Compound, Symmetry, System, Method, Remark, top zone-centre optical mode [cm⁻¹]
SrMgAgBi, No. 216, -, PBEsol, without LO-TO splitting, 142
SnSe, Fmm2, at 1 GPa, LDA, without LO-TO splitting, 158
CaNi3ZnAl, No. 10, -, MACE-MPA-0 (machine-learned potential), without LO-TO splitting, 322
TiZrTa2N4, No. 25, -, MACE-MPA-0 (machine-learned potential), without LO-TO splitting, 658
Ag2PbSnCl6, No. 146, -, PBE0, without LO-TO splitting, 236
TaNi5, No. 12, -, PBEsol, without LO-TO splitting, 268
Ba5V4O15, No. 164, -, r2SCAN+D3(BJ), without LO-TO splitting, 885
CdSnAsSb, R3m, -, PET-OMat-S (machine-learned potential), without LO-TO splitting, 208
SnBr2I2, No. 15, at 1.5 GPa, LDA, without LO-TO splitting, 250
SiGe3O8, No. 81, -2.4% biaxial strain in the (001) plane, PBEsol, without LO-TO splitting, 1010
Au2B, No. 194, -, PBEsol, without LO-TO splitting, 415
Rh2CuV, Fm-3m, on the lattice of Rh2CuPb, HSE06, without LO-TO splitting, 163